Computed values

Crystal, Space group, Method, Bulk elastic modulus [GPa]
PdSe, P42/m, r2SCAN, 103